| compound | symmetry | case | functional | remark | result | expt. |
|---|---|---|---|---|---|---|
| Y₃Au₇Ga₄ | #2 | - | PBEsol | - | density of states within about 0.4 eV of the Fermi energy 0.479 states/eV per atom | - |
| ordered LiTa₀.₅Nb₀.₅O₃ | #25 | substitutional fluorine impurity at the oxygen site (next to 1 Nb), 1 out of 18 | SevenNet-l3i5 (machine-learned potential) | - | ΔE_sub -0.90 eV | - |
| cubic boron nitride | - | substitutional cobalt impurity at the boron site, doped with 3.7% cobalt | r2SCAN | - | theoretical max. energy gap near EF 1.639 eV; theoretical E_LUMO − E_HOMO 0.000 eV | undoped BN (cubic, F-43m): band gap = 6.4 eV |
| ordered Sr₀.₅Ca₀.₅MgAg₂ | #25 | - | HSE06 | doubtful: it includes the strain energy of another functional's geometry | formation energy from the elements -0.22 eV/atom | - |
| Mg₄Au₅Al | #123 | (110) face, film thickness 9.2 Å | MACE-MPA-0 (machine-learned potential) | - | surface energy per unit area 0.68 J m-2 | - |
| Fe₃As | #221 | - | rVV10+SOC | - | magnetic moment 1.48 Bohr magnetons per atom | - |
| BaMoF₆ | #166 | (11-20) face, film thickness 7.5 Å | r2SCAN | - | largest single-site spin moment (m_max) 1.224 Bohr magnetons | - |
| MoMn2Ga | Fm-3m | (110) surface, 6.2 Å film | r2SCAN | doubtful | work function φ 4.48 eV | - |
| wurtz-stannite Ag₂CdGeS₄ | - | substitutional molybdenum impurity at the silver site, 1 out of 8 | PBEsol | - | total spin moment ms of the cell 0.994 Bohr magnetons; largest single-site spin moment (m_max) 0.398 Bohr magnetons | - |
| ordered Ta₀.₁₂₅Nb₀.₈₇₅As₀.₁₂₅P₀.₈₇₅ | #3 | neutral arsenic-on-niobium antisite (site 3 of 5), 32-atom host supercell, chemical potentials taken from the elemental phases | HSE06 | doubtful: it includes the strain energy of another functional's geometry | formation energy E_f 4.78 eV | - |
| Cs₃MnO₃ | #1 | substitutional rubidium impurity at the cesium site (5-fold site), 1 out of 12 | optPBE-vdW | - | total spin moment ms of the cell 0.000 Bohr magnetons; largest single-site spin moment (m_max) 3.267 Bohr magnetons | - |
| SrCaInN | #63 | (001) face, film thickness 9.9 Å | r2SCAN | - | mean distance to the closest neighbouring atom 2.573 Å; extent of the slab's atomic coordinates along the surface normal 7.721 Å; min. internuclear distance 2.376 Å | - |